Computed values

A 2D sheet of trigonal Nb3TeI7 in P3m1, No. 156 (1 monolayer) was studied in HSE06+D3(BJ) (remark: doubtful), where its electron affinity equals 3.84 eV.
In the lab, undoped GeSe2 (amorphous) shows an optical gap of 2.2 eV (optical absorption). Within HSE, a rhenium substitutional on germanium (Re_Ge) in cristobalite-like germanium diselenide in I-42d, No. 122 (site fraction 1/10) (remark: doubtful) is found to have a calculated widest gap near the Fermi level of 1.214 eV.
A phosphorus substitutional on sulfur (P_S) in monoclinic ordered GaSe0.75S0.25 in C2/m, No. 12 (site fraction 1/4) was studied in HSE06+D3(BJ) (remark: doubtful), where its net spin moment of the cell equals 0.500 μB and its largest spin moment on one atom equals 0.153 μB.
a (100)-oriented tetragonal CdHg2Zn2Se5 surface in I-4m2, No. 119 (4.2-Å-thick slab) was studied in HISS (remark: doubtful: it includes the strain energy of another functional's geometry), where its surface energy equals 0.23 J/m².
An arsenic substitutional on selenium (As_Se) in rock salt tin monoselenide (site fraction 1/16) was studied in TM (remark: doubtful: it includes the strain energy of another functional's geometry), where its substitution energy equals 0.77 eV.
A gallium substitutional on aluminum (Ga_Al) in tetragonal Sr2AlO3H in I4mm, No. 107 (site fraction 1/9) was studied in HSE, where its calculated widest gap near the Fermi level equals 5.276 eV and its calculated gap between filled and empty levels equals 5.276 eV.
a (010)-oriented monoclinic HfVO4 surface in P2_1/c, No. 14 (7.7-Å-thick slab) was studied in HSE, where its ionization potential equals 6.51 eV.
A neutral As vacancy (site 1 of 3) in Ga8As3Sb5 in P1 (32-atom cell, from the pure elements) was studied in PET-MAD-S 1.6 (machine-learned potential), where its formation energy equals 3.24 eV.